{"compound": "H penetration into Cu(100)", "system": "at 10.2 H nm⁻² (6 in the cell), for the most weakly bound adatom with the others left on the surface: lowest-energy surface site → lowest-energy site down to 2.15 Å, tunneling ignored", "method": "BEEF-vdW + harmonic transition-state theory on rescaled rev-vdW-DF2 geometries and vibrations", "remark": "not checked against measurements; metastable, as a structure with another adatom moved lies lower; a lower minimum on the outer side makes the barrier from there higher; rough, as the saddle is mainly a motion of other atoms; the saddle leads to a state with another adatom moved", "log10 of the rate constant in s⁻¹ (200 °C)": 10.3, "log10 of the rate constant in s⁻¹ (300 °C)": 10.8, "log10 of the rate constant in s⁻¹ (400 °C)": 11.2}
{"compound": "AlAs", "system": "nickel interstitial (Ni(i)), zero net charge", "method": "HSE06 (partly with r²SCAN force constants) + T-matrix", "remark": "not checked against measurements; rough, as an atom is too loosely held to be harmonic", "lowest resonant phonon-scattering frequency (sharp or broad, from the scattering phase shifts) [THz]": 1.8}
{"compound": "GaN", "space_group": "P6_3mc", "system": "(10-10) cleavage with Li occupying interstitial sites on the fracture plane, wurtzite-type, 1 Li per 4 planar primitive cells (1.51 at./nm²), electrically neutral cell, fracture through the 1.84 Å gap between atomic planes, Ga and N in the outermost layer of each face", "method": "HSE06 on r²SCAN geometries", "remark": "not checked against measurements", "change in the relaxed work of separation per Li atom (its segregation energy from the crystal to the new surface, negative if it embrittles) [eV]": -3.01, "relative change in the relaxed work of separation (from the pure crystal's) [%]": -20.3, "relaxed work of separation (both faces together) [J/m²]": 2.85}
{"compound": "the reaction CH3OH* → CH2OH* + H* on Ru(0001) precovered with 2.0 CH2CHCHCH2 per nm²", "system": "1.02 nm² cell", "method": "rev-vdW-DF2", "C-H distance in the transition state (breaking bond) [Å]": 1.47, "magnitude of the transition state's imaginary frequency (rigid slab) [cm-1]": 979, "net Bader charge on the adsorbate in the transition state [e]": -0.19, "zero-point correction to the forward barrier [eV]": -0.16}
{"compound": "the gas-phase protolysis TaCl4I + HI → TaCl3I2 + HCl", "method": "transition-state theory with Eckart tunneling on ωB97M-V//ωB97X-D3(BJ)", "remark": "this method missed its lab check on rates", "log10 of the reaction probability per collision (100 °C, high-pressure limit)": -9.2, "log10 of the reaction probability per collision (200 °C, high-pressure limit)": -8.2, "log10 of the reaction probability per collision (300 °C, high-pressure limit)": -7.5, "log10 of the reaction probability per collision (400 °C, high-pressure limit)": -6.9}
{"compound": "gaseous Cr(CO)4(NMe3)", "system": "name: tetracarbonyl(trimethylamine)chromium", "method": "binary-encounter-Bethe (BEB) theory on G0W0 levels//ωB97X-D3(BJ)", "remark": "not checked against measurements", "peak total electron-impact ionization cross section [Å²]": 28.3, "electron energy at the peak of the ionization cross section [eV]": 86}
{"compound": "the reaction RhCp(CO)2* → Rh(CO)2* + (Cp)* on Rh(211) precovered with 7.9 O per nm²", "system": "1.78 nm² cell", "method": "rev-vdW-DF2", "remark": "the layer rearranges into a higher form than its reference, and a lower one may exist", "Rh-C distance in the transition state (breaking bond) [Å]": 2.92, "magnitude of the transition state's imaginary frequency (rigid slab) [cm-1]": 41, "net Bader charge on the adsorbate in the transition state [e]": 0.05, "zero-point correction to the forward barrier [eV]": 0.04}
{"compound": "alpha-quartz SiO2", "space_group": "P3221", "system": "B on Si's site next to interstitial Na, in its lowest form at each charge", "method": "DD-r²SCAN", "remark": "not checked against measurements", "lowest principal value of the elastic dipole (positive if it expands the crystal) (charge 0) [eV]": -4.3, "middle principal value of the elastic dipole (positive if it expands the crystal) (charge 0) [eV]": -2.4, "highest principal value of the elastic dipole (positive if it expands the crystal) (charge 0) [eV]": 4.6}
{"compound": "borophosphosilicate glass with three B and two P to 14 Si (modelled as Si28B6P4O75)", "system": "reaction B-O + HBr → B-Br + H-O of one molecule with one B-O bond, at one 1.38 Å bond picked as typical, with the attacked B bonded to 3 O, and the leaving O to 1 B and 1 P at an angle of 142° to the bond", "method": "transition-state theory on r²SCAN+rVV10", "remark": "not checked against measurements; the glass is a bond-switching model; a higher saddle may lie on the way; no tunnelling or back reaction", "log10 of the prefactor in s⁻¹ (including the zero-point term, 900 °C)": 11.8}
{"compound": "diamond cubic Si", "space_group": "Fd-3m", "system": "Se on Si's site next to Sn on Si's site, net spin 1 μB at charge +1 and 0 μB at charge 0", "method": "r2SCAN", "remark": "from an extrapolated curve; such barriers missed their lab check, and real ones can be far lower", "classical capture barrier from the configuration-coordinate curves (electron capture at charge +1) [eV]": 0.62}
{"compound": "bare GaAs(110)", "system": "surface Ga atom (bonded to 3 As, and to N of the adsorbate; 0.1 Å below the adsorbate-free surface's top heavy atom; one of 2 alike) beside the adsorbed product of the step Ti(NMe2)4 → Ti(NMe2)3* + NMe2*, coverage 0.74 per nm²", "method": "PBEsol ΔSCF on r²SCAN+rVV10 geometries", "remark": "its lab check passed, but had no case like this; its calibration, in a metal, may not carry over; the product may have lower forms", "core-level Ga 2p3/2 binding energy (from the vacuum level of the adsorbate-free surface, calibrated to one measured line) [eV]": 1121.44}
{"compound": "aqueous cleavage of the Si-N bond of Si(SiH3)2(NH2)-NHSiH3 (a cluster model of silicon-rich nitride) by water", "system": "neat H₂O, associative path, 3 added explicit H₂O", "method": "PBE0-D3(BJ)/SMD//B3LYP-D4", "remark": "this method missed its lab check", "Gibbs energy of the product complex relative to the separated reactants (25 °C) [kJ/mol]": -22.2}
{"compound": "monoclinic Ga2O3", "system": "substitutional gold impurity at the gallium site (Au(Ga)), charge -1, spin 1/2, on the Ga site with 6 O at a mean 2.00 Å, about C1 symmetry, nucleus: Au with 5 O at 2.09 to 2.42 Å, part of the defect and with the most spin", "method": "r²SCAN on HSE06 geometries", "net spin on the atom (in its Voronoi cell) [electrons]": 0.553}
{"compound": "CH3NCCH2 on Al-terminated Ni2Al3(10-11)", "method": "rev-vdW-DF2", "zero-point energy change on adsorption [eV]": 0.07, "net Bader charge on the adsorbate [e]": -1.60, "work function change on adsorption (one adsorbate per 1.21 nm²) [eV]": -0.15, "highest harmonic wavenumber of the adsorbate [cm-1]": 3042}
{"compound": "reaction H2O2* → 2 OH* on Ir(111) precovered with 1.9 (MeCp) per nm²", "system": "supercell area of 1.61 nm²", "method": "r²SCAN+rVV10//rev-vdW-DF2", "remark": "the same calculation in rev-vdW-DF2 missed its lab check on clean surfaces' barriers; no saddle was found on the path", "energy of the proposed path's top above the adsorbed reactant [eV]": 0.00, "energy of the proposed path's top above the separately adsorbed products [eV]": 2.73}
{"compound": "PtAl2", "space_group": "Fm-3m", "system": "chlorine interstitial migration, Cl on a Pt site with the Pt atom pushed out at rest, highest saddle for 3D diffusion, Cl coordinated by 2 Al and 2 Pt, host Al displaced from lattice sites", "method": "r2SCAN", "shortest Cl-Al distance [Å]": 2.26, "shortest Cl-Pt distance [Å]": 2.52, "distance of Cl from the nearest ideal Al site (a vacated one) [Å]": 1.63, "length of Cl's hop [Å]": 1.45}